Formula	Case	Method	Remark	Result
amorphous multicomponent oxide with In, Ga and Zn cations in a mole ratio of 2:1:3	O atom (bonded to 2 In and 2 Zn; 2.75 Å from the defect) at an O vacancy holding one H (charge +1; as H on metal; the missing O was bonded to 2 In, 1 Ga and 1 Zn; nearest metals Ga at 1.7 Å, In at 2.2 Å, In at 2.5 Å, Zn at 2.5 Å and Ga at 3.2 Å)	LAK on r2SCAN geometries	such values missed their lab check; a learned potential made the glass	¹⁷O quadrupolar coupling constant C_Q 2.21 MHz
amorphous In-Zn oxide (In:Zn = 1:1)	O atom (bonded to 4 In; 3.54 Å from the defect) at interstitial H (charge -1; as a hydroxyl; nearest metals Zn at 2.4 Å, Zn at 2.5 Å, Zn at 2.6 Å, Zn at 2.8 Å and In at 3.3 Å)	LAK on r2SCAN geometries	such values missed their lab check; a learned potential made the glass; it may ionize in a larger cell; metals trap two of the electrons, and in HSE06 such forms are almost never as stable as charge +1	¹⁷O quadrupolar coupling constant C_Q 2.41 MHz
amorphous multicomponent oxide with In, Ga and Zn cations in a mole ratio of 4:1:1	O atom (bonded to 4 In at 2.14 to 2.25 Å), defect-free, quenched sample 6	LAK on r2SCAN geometries	such values missed their lab check; a learned potential made the glass	¹⁷O quadrupolar coupling constant C_Q 1.69 MHz
amorphous multicomponent oxide with In, Ga and Zn cations in a mole ratio of 2:3:1	O atom (bonded to 4 In; 2.87 Å from the defect) at an O vacancy (charge 0; the missing O was bonded to 2 In, 1 Ga and 1 Zn; nearest metals Zn at 1.6 Å, Ga at 1.7 Å, In at 2.4 Å, In at 2.6 Å and In at 3.5 Å)	LAK on r2SCAN geometries	such values missed their lab check; a learned potential made the glass	¹⁷O quadrupolar coupling constant C_Q -1.29 MHz
amorphous multicomponent oxide with In, Ga and Zn cations in a mole ratio of 1:4:1	O atom (bonded to 3 Ga and 1 Zn; 2.46 Å from the defect) at an O vacancy (charge 0; the missing O was bonded to 1 In, 1 Ga and 1 Zn; nearest metals Ga at 1.5 Å, In at 1.6 Å, Zn at 2.2 Å, Ga at 3.3 Å and Ga at 3.6 Å)	LAK on r2SCAN geometries	such values missed their lab check; a learned potential made the glass; the sign means little, as η is near 1	¹⁷O quadrupolar coupling constant C_Q -2.29 MHz
indium zinc oxide (amorphous, 5 In per 1 Zn)	O atom (bonded to 2 In and 1 Zn; 3.17 Å from the defect) at interstitial H (charge -1; as a hydroxyl; nearest metals Zn at 2.5 Å, Zn at 2.7 Å, In at 2.8 Å, In at 2.8 Å and In at 2.9 Å)	LAK on r2SCAN geometries	such values missed their lab check; a learned potential made the glass; it may ionize in a larger cell; metals trap two of the electrons, and in HSE06 such forms are almost never as stable as charge +1	¹⁷O quadrupolar coupling constant C_Q 3.31 MHz
amorphous Ga-Zn oxide (Ga:Zn = 1:5)	O atom (bonded to 4 Zn at 1.94 to 2.16 Å), defect-free, quenched sample 6	r2SCAN with semicore states	such values missed their lab check; a learned potential made the glass	¹⁷O quadrupolar coupling constant C_Q 3.60 MHz
indium gallium oxide (amorphous, 1 In per 5 Ga)	O atom (bonded to 3 Ga at 1.84 to 1.89 Å) (the higher in coupling of 2 such), defect-free, quenched sample 8	r2SCAN with semicore states	such values missed their lab check; a learned potential made the glass	¹⁷O quadrupolar coupling constant C_Q 4.78 MHz
gallium zinc oxide (amorphous, 2 Ga per 1 Zn)	O atom (bonded to 2 Ga and 1 Zn; 3.47 Å from the defect) at an O vacancy holding one H (charge +1; as H on metal; the missing O was bonded to 2 Ga and 1 Zn; nearest metals Zn at 1.7 Å, Ga at 1.8 Å, Ga at 3.1 Å, Ga at 3.3 Å and Ga at 3.3 Å)	LAK on r2SCAN geometries	such values missed their lab check; a learned potential made the glass	¹⁷O quadrupolar coupling constant C_Q 4.79 MHz
amorphous Ga-Zn oxide (Ga:Zn = 5:1)	O atom (bonded to 2 Ga and 1 Zn at 1.84 to 2.01 Å), defect-free, quenched sample 5	LAK on r2SCAN geometries	such values missed their lab check; a learned potential made the glass	¹⁷O quadrupolar coupling constant C_Q 5.27 MHz
amorphous multicomponent oxide with In, Ga and Zn cations in a mole ratio of 3:2:1	O atom (bonded to 1 In and 2 Ga at 1.83 to 2.17 Å), defect-free, quenched sample 7	LAK on r2SCAN geometries	such values missed their lab check; a learned potential made the glass	¹⁷O quadrupolar coupling constant C_Q 4.11 MHz
gallium zinc oxide (amorphous, 1 Ga per 2 Zn)	O atom (bonded to 4 Zn; 3.20 Å from the defect) at interstitial H (charge +1; as a hydroxyl; nearest metals Ga at 2.5 Å, Zn at 2.5 Å, Zn at 2.8 Å, Ga at 3.0 Å and Zn at 3.3 Å)	r2SCAN	such values missed their lab check; a learned potential made the glass; includes a lasting rearrangement of the glass	¹⁷O quadrupolar coupling constant C_Q -2.15 MHz; η (EFG) 0.75
indium gallium oxide (amorphous, 1 In per 1 Ga)	O atom (bonded to 1 In and 2 Ga at 1.84 to 2.18 Å) (the lower in coupling of 2 such), defect-free, quenched sample 7	r2SCAN with semicore states	such values missed their lab check; a learned potential made the glass	¹⁷O quadrupolar coupling constant C_Q 4.71 MHz
indium gallium oxide (amorphous, 1 In per 2 Ga)	O atom (bonded to 1 In and 1 Ga; 2.70 Å from the defect) at interstitial H (charge -1; as a hydroxyl; nearest metals Ga at 2.4 Å, Ga at 2.5 Å, Ga at 2.6 Å, Ga at 2.6 Å and In at 2.8 Å)	r2SCAN	such values missed their lab check; a learned potential made the glass; metals trap two of the electrons, and in HSE06 such forms are almost never as stable as charge +1; includes a lasting rearrangement of the glass	¹⁷O quadrupolar coupling constant C_Q -7.01 MHz; η (EFG) 0.31
amorphous In-Zn oxide (In:Zn = 2:1)	O atom (bonded to 3 In and 1 Zn at 2.07 to 2.14 Å), defect-free, quenched sample 6	LAK on r2SCAN geometries	such values missed their lab check; a learned potential made the glass	¹⁷O quadrupolar coupling constant C_Q 3.00 MHz
indium zinc oxide (amorphous, 1 In per 5 Zn)	O atom (bonded to 2 In and 2 Zn; 2.65 Å from the defect) at an O vacancy (charge +2; the missing O was bonded to 1 In and 3 Zn; nearest metals Zn at 1.7 Å, Zn at 1.9 Å, Zn at 2.5 Å, In at 2.7 Å and Zn at 3.3 Å)	LAK on r2SCAN geometries	such values missed their lab check; a learned potential made the glass; includes a lasting rearrangement of the glass	¹⁷O quadrupolar coupling constant C_Q 1.69 MHz
amorphous In-Ga-Zn oxide (In:Ga:Zn = 10:1:1)	O atom (bonded to 2 In and 1 Ga; 2.75 Å from the defect) at an O vacancy (charge 0; the missing O was bonded to 2 In, 1 Ga and 1 Zn; nearest metals In at 1.4 Å, Ga at 1.7 Å, In at 2.5 Å, Zn at 2.6 Å and In at 3.5 Å)	HSE06 on r2SCAN geometries	such values missed their lab check; a learned potential made the glass	¹⁷O quadrupolar coupling constant C_Q 4.73 MHz
Ga2O3 (amorphous)	O atom (bonded to 3 Ga at 1.83 to 2.01 Å) (the higher in coupling of 2 such), defect-free, quenched sample 8	LAK on r2SCAN geometries	such values missed their lab check; a learned potential made the glass	¹⁷O quadrupolar coupling constant C_Q 4.75 MHz
amorphous multicomponent oxide with In, Ga and Zn cations in a mole ratio of 2:1:2	O atom (bonded to 3 In and 1 Zn; 3.95 Å from the defect) at interstitial H (charge -1; as H on metal; nearest metals Zn at 1.6 Å, In at 1.9 Å, Ga at 3.4 Å, Zn at 3.5 Å and Zn at 3.5 Å)	LAK on r2SCAN geometries	such values missed their lab check; a learned potential made the glass; usually not the lowest form at this charge	¹⁷O quadrupolar coupling constant C_Q -2.30 MHz
amorphous In-Ga-Zn oxide (In:Ga:Zn = 1:3:2)	O atom (bonded to 1 In, 1 Ga and 2 Zn; 2.62 Å from the defect) at an O vacancy holding two H (charge 0; as two H on metals; the missing O was bonded to 2 Ga and 2 Zn; nearest metals Zn at 1.9 Å, Ga at 2.0 Å, Ga at 2.1 Å, Zn at 2.4 Å and Zn at 3.4 Å)	LAK on r2SCAN geometries	such values missed their lab check; a learned potential made the glass	¹⁷O quadrupolar coupling constant C_Q -2.72 MHz
indium zinc oxide (amorphous, 1 In per 2 Zn)	O atom (bonded to 4 Zn at 1.95 to 2.10 Å), defect-free, quenched sample 6	LAK on r2SCAN geometries	such values missed their lab check; a learned potential made the glass	¹⁷O quadrupolar coupling constant C_Q 1.83 MHz
amorphous multicomponent oxide with In, Ga and Zn cations in a mole ratio of 3:1:1	O atom (bonded to 3 In and 1 Zn; 3.38 Å from the defect) at interstitial H (charge -1; as H on metal; nearest metals Zn at 1.6 Å, In at 2.3 Å, In at 2.6 Å, Zn at 3.7 Å and Ga at 3.7 Å)	r2SCAN	such values missed their lab check; a learned potential made the glass; usually not the lowest form at this charge; includes a lasting rearrangement of the glass	¹⁷O quadrupolar coupling constant C_Q -2.22 MHz; η (EFG) 0.50
indium gallium oxide (amorphous, 3 In per 1 Ga)	O atom (bonded to 3 In and 1 Ga; 3.92 Å from the defect) at an O vacancy (charge 0; the missing O was bonded to 3 In and 1 Ga; nearest metals In at 1.8 Å, In at 2.0 Å, Ga at 2.1 Å, In at 2.7 Å and Ga at 3.7 Å)	LAK on r2SCAN geometries	such values missed their lab check; a learned potential made the glass; it may ionize in a larger cell	¹⁷O quadrupolar coupling constant C_Q -2.04 MHz
amorphous In-Ga-Zn oxide (In:Ga:Zn = 1:2:1)	O atom (bonded to 1 In and 2 Ga; 3.02 Å from the defect) at an O vacancy holding two H (charge +2; as one H on metal and a hydroxyl; the missing O was bonded to 2 Ga and 1 Zn; nearest metals Ga at 1.7 Å, Zn at 2.1 Å, Ga at 2.9 Å, Ga at 3.1 Å and Zn at 3.3 Å)	r2SCAN	such values missed their lab check; a learned potential made the glass; includes a lasting rearrangement of the glass	¹⁷O quadrupolar coupling constant C_Q 4.52 MHz; η (EFG) 0.23